Formula  Symmetry  Case  Functional  Remark  ΔE_f [eV per atom]
BeZn2Hg2Te5  P1  -  LDA  doubtful: it includes the strain energy of another functional's geometry  -0.27
Hf6AuAs2  P-62m  -  rev-vdW-DF2  doubtful: it includes the strain energy of another functional's geometry  -0.63
LiCuZnHfS4  P222  -  BLYP  -  -1.14
HfRhSi  #62  -  r2SCAN  -  -1.12
BGeMn6Si  #174  -  MACE-MPA-0 (machine-learned potential)  -  -0.29
GaIr4SnU4  #83  -  r2SCAN  doubtful: it includes the strain energy of another functional's geometry  -0.64
Al3Bi4Cd4GaTe4  #160  -  BEEF-vdW  doubtful: it includes the strain energy of another functional's geometry  -0.17
Hf3Se4Te2  #12  nanosheet, 1-layer  PET-OMat-S (machine-learned potential)  doubtful: it includes the strain energy of another functional's geometry  -1.17
Be2SSe4Zn3  #44  -  PET-OMat-S (machine-learned potential)  -  -0.75
AlPt2Y  #166  -  optB88-vdW  doubtful: it includes the strain energy of another functional's geometry  -1.16
AgBaGaGe2  #119  -  PBEsol  -  -0.40
GeSnTe3  #162  -  BEEF-vdW  -  -0.14
AlScTe3  #148  -  PBEsol  -  -0.75
HfN4NbZr2  #166  -  HSE06  doubtful: it includes the strain energy of another functional's geometry  -1.63
Ba5O8SrZr  #71  -  HSE06  -  -2.88
NbMoCo4  P-3m1  -  SevenNet-0 (machine-learned potential)  -  -0.12